Computed values

When Ga3P2As (P3m1, trigonal) is calculated with HSE06@PBE, the calculated minimum direct band gap is 2.252 eV. When the (100) surface of ThRu2Ge2 (I4/mmm) (8.5 Å film) is calculated with r2SCAN, the ⟨dNN⟩ is 2.549 Å, the slab thickness between the outermost nuclei is 6.715 Å and the shortest interatomic distance is 2.378 Å. When In2PN (P-4m2, tetragonal) is calculated with PBE, the Hill-averaged shear modulus GH is 35.81 GPa, the Young's modulus E in the Hill approximation is 93.73 GPa, the excess enthalpy over a mechanical mixture of F-43m InP and F-43m InN is 142.0 meV/atom, the VRH Poisson's ratio is 0.309, the longitudinal acoustic velocity (polycrystalline average) is 4.863 km s⁻¹ and the transverse elastic wave velocity in the polycrystal is 2.559 km s⁻¹. We ran PBEsol on the (110) surface of L10 NiFe (t_film = 3.5 Å) and found that its ⟨dNN⟩ is 2.394 Å, its slab thickness between the outermost nuclei is 1.698 Å and its shortest interatomic distance is 2.370 Å. When the (110) surface of TiTaRu2 (Fm-3m, cubic) (t_film = 4.4 Å) is calculated with PBE (remark: doubtful), the DOS within ~0.2 eV of EF is 0.799 states/eV per atom. When Br substituting for O (site 2 of 3) in Pb2ZrTiO6 (I4mm) (1 in 18) is calculated with PBEsol, the unit cell dimension a is 5.649 Å, the unit cell dimension c is 9.292 Å and the volume change per atom is 11.22 %. We ran optB88-vdW on ordered NbWS3.5Se0.5 (Pm, monoclinic) and found that its formation enthalpy is -1.06 eV/atom. When a (100) surface slab of manganese dioxide (thickness: approx. 9 Å) is calculated with r2SCAN (remark: not the ground state), the electron affinity is 6.81 eV. When a Zn atom occupying a Ga lattice site in potassium tetrafluorogallate (I-4m2, tetragonal) (1 of 5 replaced) is calculated with PET-OMat-S+D3(BJ) (machine-learned potential), the substitution energy E_sub is 3.81 eV. We ran PBE on a freestanding sheet of 2H-tungsten telluride (N = 2 layers) and found that its electron affinity is 3.59 eV. Measurements on Si3N4 (amorphous) find an electron affinity of 2.1 eV. We ran HSE06@PBE on the (0001) surface of β-silicon nitride (t_film = 4.4 Å) and found that its electron affinity is 4.07 eV. We ran PBEsol on WGeSi (I4mm, tetragonal) and found that its lowest optical-branch frequency at the BZ center (negative for an imaginary mode) is 186.5 cm^-1. We ran LDA on a neutral Ga vacancy defect in GaAlO3 (R-3, rhombohedral) (40-atom host supercell) and found that its total spin magnetic moment of the cell is 3 Bohr magnetons and its largest atomic spin magnetic moment is 0.415 Bohr magnetons. We ran HSE06@PBE on a freestanding sheet of SnZnSe2 (R3m, rhombohedral) (1L) (remark: doubtful) and found that its ionization energy is 6.74 eV. When Pd5Ni (P-3m1, trigonal) is calculated with MEAM (force field), the bulk modulus K is 193 GPa. Experimentally, GaAs (zinc-blende, F-43m) has a surface energy of 0.86 J/m² ((110) face). When the (11-20) surface of wurtzite gallium(III) arsenide (P63mc, hexagonal) (t_film = 4.0 Å) is calculated with PBEsol, the surface energy per unit area is 0.53 J/m².